Task: estimate the r2SCAN+U result for Fe$_3$PaB$_4$O$_{12}$ (space group P1).
Answer: magnetic moment per atom 0.15 μB per atom

Task: estimate the r²SCAN result for Mn$_6$YSi$_6$ (space group P6/mmm).
Answer: magnetic moment per atom 0.00 μB per atom

Task: estimate the r²SCAN result for Zn$_2$Ca$_5$ (space group C2/c).
Answer: magnetic moment per atom 0.02 μB per atom

Q: What does r²SCAN give for Ti4TaPt5 (space group P4/mmm)?
A: The magnetic moment per atom is 0.00 μB per atom.

Task: estimate the r²SCAN result for CuCrSe4 (space group P21/c).
Answer: magnetic moment per atom 0.00 μB per atom

Task: estimate the r2SCAN+rVV10 result for OsKP (space group P4/nmm).
Answer: magnetic moment per atom 0.04 μB per atom

Task: estimate the r²SCAN result for CuPtO2 (space group Pmmm).
Answer: magnetic moment per atom 0.00 μB per atom

Task: estimate the r²SCAN result for AgZnPdF6 (space group C2/c).
Answer: magnetic moment per atom 0.00 μB per atom